Computed values

[r²SCAN ΔSCF on r²SCAN+rVV10 geometries] Ru(0001) with 1 ML of H in fcc sites, C atom (in C12H31MoN4, which has no bond to the surface; bonded to 3 H and N; C-N 1.48 Å; one of 3 alike) of reacted Mo(NtBu)2(NMe2)2 (turned into C12H31MoN4 (with H from the slab, with no bond to the surface)), 0.63 nm⁻² coverage (remark: its lab check passed, but had no case like this; other products may be lower; a charge-transfer final state, so the main line may lie higher): C 1s core-level binding energy relative to EF (calibrated against one experimental peak) = 286.57 eV
[r²SCAN ΔSCF on r²SCAN+rVV10 geometries] bare Ge(100) p(2×2) surface with tilted dimers, C atom (bonded to 3 H and C; 2.1 Å above the adsorbate-free surface's top heavy atom; one of 2 alike) of intact adsorbed AlEt3, 0.78 nm⁻² coverage (remark: its lab check passed, but had no case like this; at best metastable, as a reacted form is lower): C 1s core ionization energy (relative to the vacuum level of the surface with no adsorbate, calibrated using one experimental peak) = 288.94 eV
[r²SCAN ΔSCF on r²SCAN+rVV10 geometries] uncovered (111) face of copper, C atom (bonded to H, 2 C and Ru; one of 5 alike) of intact adsorbed RuCpEt(CO)2, 1.14 nm⁻² coverage (remark: its lab check passed, but had no case like this; a charge-transfer final state, so the main line may lie higher): C 1s core-level binding energy relative to EF (calibrated against one experimental peak) = 285.27 eV
[RPBE ΔSCF on r²SCAN+rVV10 geometries] uncovered (111) face of platinum, C atom (in C9H15Pt; bonded to 3 H and Pt; 5.7 Å above the adsorbate-free surface's top heavy atom) of the adsorbed product of the step Pt(MeCp)Me3 → C9H15Pt* + H* (Pt(MeCp)Me3 dissociates at a C-H bond of the ring's methyl), 0.94 nm⁻² coverage (remark: its lab check passed, but had no case like this; the program warned about the relaxation's electronic state; the product may have lower forms; a charge-transfer final state, so the main line may lie higher): C 1s core-level binding energy relative to EF (calibrated against one experimental peak) = 283.86 eV
[HSE06 ΔSCF on r²SCAN+rVV10 geometries] a-Ta2O5 (4.7 OH/nm²), C atom (in C3H8AlO2; bonded to H, O and 2 C) of the adsorbed product of the step O-AlMe(OiPr)* + H2O → O-Al(OH)(OiPr)* + CH4 (earlier: AlMe2(OiPr) monomer binds at O-H and loses Me as CH4), 0.79 nm⁻² coverage (remark: its lab check passed, but had no case like this; one small patch, and a learned potential made the glass; the surface is metastable, as it has a lower form; the product may have lower forms): C 1s core ionization energy (relative to the vacuum level of the surface with no adsorbate, calibrated using one experimental peak) = 290.82 eV
[r²SCAN ΔSCF on r²SCAN+rVV10 geometries] Si0.5Ge0.5(100)-(2×1) slab whose dimer atoms each carry one H, C atom (in C2H5Zn; bonded to 3 H and C) of the adsorbed product of the step Si-H* + ZnEt2 → Si-ZnEt* + C2H6, 0.82 nm⁻² coverage (remark: its lab check passed, but had no case like this; one random arrangement of the alloy; the product may have lower forms): C 1s core ionization energy (relative to the vacuum level of the surface with no adsorbate, calibrated using one experimental peak) = 289.24 eV
[PBEsol ΔSCF on r²SCAN+rVV10 geometries] hydroxylated wurtzite ZnO(0001), with 5.6 bridging OH per nm², C atom (in C4H10Al; bonded to 3 H and C; 1.5 Å above the adsorbate-free surface's top heavy atom) of reacted AlEt3 (split into C4H10Al (on O) and C2H5 (on Zn)), coverage 0.92 per nm² (remark: its lab check passed, but had no case like this; the slab has an unscreened polarization field; the slab's own field lowers the top's lines by roughly 0.2 eV against the substrate's; other products may be lower): C 1s core ionization energy (relative to the vacuum level of the surface with no adsorbate, calibrated using one experimental peak) = 288.12 eV
[PBEsol ΔSCF on r²SCAN+rVV10 geometries] hydroxylated anatase TiO2(001) surface (4.7 terminal OH/nm²), C atom (in C4H12NSi; bonded to 2 H, N and C; one of 2 alike) of the adsorbed product of the step O-H* + SiH2(NEt2)2 → O-SiH2(NEt2)* + HNEt2, 0.78 nm⁻² coverage (remark: its lab check passed, but had no case like this; the real surface's full reconstruction is left out; the product may have lower forms): C 1s core ionization energy (relative to the vacuum level of the surface with no adsorbate, calibrated using one experimental peak) = 290.60 eV
[PBEsol ΔSCF on r²SCAN+rVV10 geometries] hydroxylated α-Al2O3(0001), with 15.3 bridging OH per nm², C atom (bonded to 3 C; 3.8 Å above the adsorbate-free surface's top heavy atom) of intact adsorbed Mg(EtCp)2, coverage 0.73 per nm² (remark: its lab check passed, but had no case like this; partly dissociated, with a bond stretched by over 18%): C 1s core ionization energy (relative to the vacuum level of the surface with no adsorbate, calibrated using one experimental peak) = 286.89 eV
[r²SCAN ΔSCF on r²SCAN+rVV10 geometries] TaN(100) (cubic, clean, distorted), C atom (in C6H18N3Sn; bonded to 3 H and N; one of 6 alike) of reacted Sn(NMe2)4 (split into C6H18N3Sn (on Ta) and C2H6N (on Ta)), 0.65 nm⁻² coverage (remark: its lab check passed, but had no case like this; the thin slab distorts; the surface is metastable, as it has a lower form; the slab is probably too thin, so it may be 0.4 eV off; other products may be lower): C 1s core-level binding energy relative to EF (calibrated against one experimental peak) = 286.24 eV
[PBEsol ΔSCF on r²SCAN+rVV10 geometries] clean (010) surface of β-Ga2O3, C atom (in C6H18HfN3; bonded to 3 H and N; 2.0 Å above the adsorbate-free surface's top heavy atom; one of 5 alike) of the adsorbed product of the step Hf(NMe2)4 → Hf(NMe2)3* + NMe2*, 0.73 nm⁻² coverage (remark: its lab check passed, but had no case like this; the surface is metastable, as it has a lower form; the product may have lower forms): C 1s core ionization energy (relative to the vacuum level of the surface with no adsorbate, calibrated using one experimental peak) = 291.45 eV
[r²SCAN ΔSCF on r²SCAN+rVV10 geometries] amorphous InGaZnO4 with 6.9 OH per nm², C atom (in C6H16HfN2; bonded to 3 H and C; 2.7 Å above the adsorbate-free surface's top heavy atom) of the adsorbed product of the step O-H* + O-Hf(NEtMe)3* → (O)2Hf(NEtMe)2* + HNEtMe (earlier: Hf(NEtMe)4 binds at O-H and loses NEtMe as HNEtMe), coverage 0.86 per nm² (remark: its lab check passed, but had no case like this; one small patch, and a learned potential made the glass; the surface is metastable, as it has a lower form; the product may have lower forms): C 1s core ionization energy (relative to the vacuum level of the surface with no adsorbate, calibrated using one experimental peak) = 290.35 eV
[HSE06 ΔSCF on r²SCAN+rVV10 geometries] hydroxyl-covered hexagonal La2O3(0001) bearing 10.0 OH groups per square nanometer, C atom (bonded to N and 2 C) of intact adsorbed aniline, 0.83 nm⁻² coverage (remark: its lab check passed, but had no case like this; one of several forms of this termination; the surface is metastable, as it has a lower form; a bond of the surface opens; a little less sure, as it converged slowly): C 1s core ionization energy (relative to the vacuum level of the surface with no adsorbate, calibrated using one experimental peak) = 290.44 eV
[PBEsol ΔSCF on r²SCAN+rVV10 geometries] bare (10-10) face of AlN, C atom (bonded to 2 H, C and Ga; one of 2 alike) of intact adsorbed GaEt3, 1.08 nm⁻² coverage (remark: its lab check passed, but had no case like this; at best metastable, as a reacted form is lower): C 1s core ionization energy (relative to the vacuum level of the surface with no adsorbate, calibrated using one experimental peak) = 288.93 eV
[PBEsol ΔSCF on r²SCAN+rVV10 geometries] hydroxylated monoclinic ZrO2(-111), with 4.5 bridging OH per nm², C atom (bonded to 2 H and 2 C; one of 2 alike) of intact adsorbed BuSH, coverage 0.75 per nm² (remark: its lab check passed, but had no case like this; at best metastable, as a reacted form is lower; a bond of the surface opens): C 1s core ionization energy (relative to the vacuum level of the surface with no adsorbate, calibrated using one experimental peak) = 289.63 eV
[r²SCAN ΔSCF on r²SCAN+rVV10 geometries] uncovered (110) face of molybdenum, C atom (bonded to 2 H, N and C; one of 2 alike) of intact adsorbed SiH3(NEt2), 0.89 nm⁻² coverage (remark: its lab check passed, but had no case like this; at best metastable, as a reacted form is lower): C 1s core-level binding energy relative to EF (calibrated against one experimental peak) = 285.55 eV
[PBEsol ΔSCF on r²SCAN+rVV10 geometries] clean (0001) surface of β-Si3N4, C atom (bonded to 3 H and C) of intact adsorbed Pt(MeCp)Me3, 0.67 nm⁻² coverage (remark: its lab check passed, but had no case like this; the surface is metastable, as it has a lower form; partly dissociated, with a bond stretched by over 18%; at best metastable, as a reacted form is lower): C 1s core ionization energy (relative to the vacuum level of the surface with no adsorbate, calibrated using one experimental peak) = 291.12 eV
[PBEsol ΔSCF on r²SCAN+rVV10 geometries] α-cristobalite SiO2(101) surface with 2.4 OSi(CH3)3 and 2.4 OH groups per nm², C atom (in a molecule with no bond to the surface; bonded to 3 H and C; one of 8 alike) of intact adsorbed Hf(NEt2)4, 0.61 nm⁻² coverage (remark: its lab check passed, but had no case like this; one of several forms of this termination): C 1s core ionization energy (relative to the vacuum level of the surface with no adsorbate, calibrated using one experimental peak) = 289.35 eV
[r²SCAN ΔSCF on r²SCAN+rVV10 geometries] bare CoSi2(111), ending in a Si-Co-Si trilayer, C atom (bonded to 3 H and C) of intact adsorbed HNEtMe, coverage 0.91 per nm² (remark: its lab check passed, but had no case like this; the hole is probably overscreened in this small cell): C 1s core-level binding energy relative to EF (calibrated against one experimental peak) = 285.63 eV
[RPBE ΔSCF on r²SCAN+rVV10 geometries] uncovered (0001) face of cobalt, C atom (in C4O4W; bonded to O and W, and to 2 Co of the surface) of the adsorbed product of the step W(CO)5* → W(CO)4* + CO* (earlier: W(CO)6 dissociates at its bond to CO), 1.19 nm⁻² coverage (remark: its lab check passed, but had no case like this; the product may have lower forms): C 1s core-level binding energy relative to EF (calibrated against one experimental peak) = 285.05 eV
[PBEsol ΔSCF on r²SCAN+rVV10 geometries] uncovered (110) face of tantalum, C atom (bonded to H and 2 C, and to 2 Ta of the surface) of intact adsorbed hexafluoroacetylacetone (enol), 0.81 nm⁻² coverage (remark: its lab check passed, but had no case like this): C 1s core-level binding energy relative to EF (calibrated against one experimental peak) = 284.59 eV
[PBEsol ΔSCF on r²SCAN+rVV10 geometries] clean (11-20) surface of the 4H polytype of SiC, surface C atom (bonded to 3 Si, and to C of the adsorbate; level with the adsorbate-free surface's top heavy atom) beside intact adsorbed acetylacetone (enol), 0.93 nm⁻² coverage (remark: at best metastable, as a reacted form is lower): C 1s core ionization energy (relative to the vacuum level of the surface with no adsorbate, calibrated using one experimental peak) = 288.50 eV, ΔBE(C 1s) vs. the substrate peak = 0.40 eV
[PBEsol ΔSCF on r²SCAN+rVV10 geometries] pristine (-111) facet of m-HfO2, C atom (in C11H10Co2O5; bonded to 2 C and 2 Co) of the adsorbed product of the step CCTBA → CO* + C11H10Co2O5* (CCTBA dissociates at its Co-C bond), 0.76 nm⁻² coverage (remark: its lab check passed, but had no case like this; the product may have lower forms): C 1s core ionization energy (relative to the vacuum level of the surface with no adsorbate, calibrated using one experimental peak) = 289.87 eV
[PBEsol ΔSCF on r²SCAN+rVV10 geometries] uncovered (110) face of tungsten, C atom (in C5H13O2Si; bonded to 3 H and C) of reacted Si(nPr)(OMe)3 (split into C5H13O2Si (on W) and CH3O (on W)), 0.67 nm⁻² coverage (remark: its lab check passed, but had no case like this; other products may be lower; the hole is probably overscreened in this small cell; a charge-transfer final state, so the main line may lie higher): C 1s core-level binding energy relative to EF (calibrated against one experimental peak) = 285.40 eV
[r²SCAN ΔSCF on r²SCAN+rVV10 geometries] bare (110) face of GaAs, C atom (bonded to 2 F and C, and to As of the surface) of intact adsorbed hexafluorobutadiene, 0.74 nm⁻² coverage (remark: its lab check passed, but had no case like this): C 1s core ionization energy (relative to the vacuum level of the surface with no adsorbate, calibrated using one experimental peak) = 294.06 eV
[PBEsol ΔSCF on r²SCAN+rVV10 geometries] GaN(0001) with its top Ga layer fully capped by NH2 and NH3 in a 3:1 ratio, C atom (in C5HF6O2, which has no bond to the surface; bonded to 3 F and C; one of 2 alike) of reacted hexafluoroacetylacetone (enol) (split into C5HF6O2 (with no bond to the surface) and H (on N)), 0.95 nm⁻² coverage (remark: its lab check passed, but had no case like this; the slab has an unscreened polarization field; the slab's own field lowers the top's lines by roughly 0.2 eV against the substrate's; other products may be lower): C 1s core ionization energy (relative to the vacuum level of the surface with no adsorbate, calibrated using one experimental peak) = 295.84 eV
[HSE06 ΔSCF on r²SCAN+rVV10 geometries] F-terminated Si(100)-(2×1) (one F per dimer atom), C atom (in C2H6N; bonded to 3 H and N; one of 2 alike) of reacted HfCp(NMe2)3 (split into C9H17FHfN2 (with F from the slab, with no bond to the surface) and C2H6N (on Si)), 0.85 nm⁻² coverage (remark: its lab check passed, but had no case like this; other products may be lower): C 1s core ionization energy (relative to the vacuum level of the surface with no adsorbate, calibrated using one experimental peak) = 291.16 eV
[HSE06 ΔSCF on r²SCAN+rVV10 geometries] hydroxylated (111) surface of bixbyite-type In2O3 with a bridging OH coverage of 3.4 nm⁻², C atom (in C2H6In; bonded to 3 H and In; C-In 2.17 Å) of the adsorbed product of the step O-H* + InMe3 → O-InMe2* + CH4, 0.56 nm⁻² coverage (remark: its lab check passed, but had no case like this; the product may have lower forms): C 1s core ionization energy (relative to the vacuum level of the surface with no adsorbate, calibrated using one experimental peak) = 288.39 eV
[RPBE ΔSCF on r²SCAN+rVV10 geometries] (111) surface of TiN with a full NH overlayer where the next nitrogen layer would lie, C atom (bonded to 3 F and C; C-F 1.35 to 1.36 Å, C-C 1.49 Å) of intact adsorbed hexafluoroacetylacetone (enol), 1.08 nm⁻² coverage (remark: its lab check passed, but had no case like this; an idealized termination; a bond of the surface opens): C 1s core-level binding energy relative to EF (calibrated against one experimental peak) = 291.71 eV
[r²SCAN ΔSCF on r²SCAN+rVV10 geometries] clean NiSi(010) (Pnma setting, b the shortest axis), C atom (bonded to 3 H and Si; one of 6 alike) of intact adsorbed SiMe3(NHSiMe3), 0.44 nm⁻² coverage (remark: its lab check passed, but had no case like this; the thin slab distorts; the surface is metastable, as it has a lower form; at best metastable, as a reacted form is lower): C 1s core-level binding energy relative to EF (calibrated against one experimental peak) = 284.09 eV
[PBEsol ΔSCF on r²SCAN+rVV10 geometries] Ir(111), with a quarter layer of O in fcc hollows (2×2), C atom (bonded to H and 2 C, and to Ir of the surface; one of 3 alike) of intact adsorbed CpH, coverage 0.98 per nm² (remark: its lab check passed, but had no case like this; a bond of the surface opens): C 1s core-level binding energy relative to EF (calibrated against one experimental peak) = 283.93 eV
[PBEsol ΔSCF on r²SCAN+rVV10 geometries] bare Cu2O(111), C atom (bonded to 3 H and C; one of 2 alike) of intact adsorbed Ru(EtCp)2, coverage 0.81 per nm² (remark: its lab check passed, but had no case like this; another termination may be more stable; the surface is metastable, as it has a lower form): C 1s core ionization energy (relative to the vacuum level of the surface with no adsorbate, calibrated using one experimental peak) = 289.88 eV